* TiTaRu₂ [Fm3̄m, No. 225], under 3 GPa pressure: LDA+SOC (remark: doubtful) DOS within ~0.2 eV of EF 0.866 states/eV per atom
* YBaCuFeO5 [P4mm]: r2SCAN meta-GGA DOS within ~0.2 eV of EF 0.118 states/eV per atom, spin polarisation in the vicinity of the Fermi level 19.78 %, highest spin magnetic moment among all atomic sites 3.870 μB
* Ba₂SnRuO₆ [Fm3̄m, No. 225]: RPBE DOS within ~0.2 eV of EF 0.467 states/eV per atom, spin polarisation in the vicinity of the Fermi level -77.61 %, highest spin magnetic moment among all atomic sites 1.701 μB
* θ-dinickel silicide [P6₃/mmc, No. 194], under 10 GPa pressure: SCAN (remark: doubtful: the average over energy may be far from the value at the Fermi level itself, and can even change the other way) DOS within ~0.2 eV of EF 0.532 states/eV per atom
* PbSi₂ [P3m1, No. 156]: DFT (PBE) DOS within ~0.2 eV of EF 0.096 states/eV per atom
* HfZrPtP [P2₁/m, No. 11]: MS2 DOS within ~0.2 eV of EF 0.451 states/eV per atom
* NaCl-type hafnium monocarbide, +0.5% uniaxial deformation along [001]: WC DOS within ~0.2 eV of EF 0.145 states/eV per atom
* Nb₂VW₃ [Cmmm, No. 65]: DFT-LDA DOS within ~0.2 eV of EF 0.677 states/eV per atom
* TlCuTiN₂ [P4̄m2, No. 115]: DFT (PBEsol) DOS within ~0.2 eV of EF 0.218 states/eV per atom
* Cu3Au-type ZrIr₃, ε_biax = +1% in the (001) plane: r2SCAN meta-GGA DOS within ~0.2 eV of EF 0.646 states/eV per atom, average electron speed at the Fermi level 5.277 10⁵ m/s, E_strain 4.252 meV per atom, average in-plane normal stress (+ tensile, − compressive) 4.267 GPa
* B1 cadmium telluride: PBEsol+SOC DOS within ~0.2 eV of EF 0.451 states/eV per atom, average electron speed at the Fermi level 5.468 10⁵ m/s
* Co2Pt2SnSb [R3m]: SCAN DOS within ~0.2 eV of EF 0.442 states/eV per atom, spin polarisation in the vicinity of the Fermi level -17.72 %, highest spin magnetic moment among all atomic sites 2.100 μB
* CdGePAs [R3m, No. 160], +4.5% [112̄0]/[0001] shear strain: optB88-vdW DOS within ~0.2 eV of EF 0.210 states/eV per atom, E_strain 3.001 meV per atom, τ 0.813 GPa
* 1T-platinum diselenide, under 1 GPa pressure: vdW-DF-cx DOS within ~0.2 eV of EF 0.247 states/eV per atom
* niobium metal: AM05 DOS within ~0.2 eV of EF 1.457 states/eV per atom, average electron speed at the Fermi level 5.801 10⁵ m/s
* Nb₆PtAl [Pm3̄, No. 200]: DFT (PBE) (remark: doubtful) DOS within ~0.2 eV of EF 1.432 states/eV per atom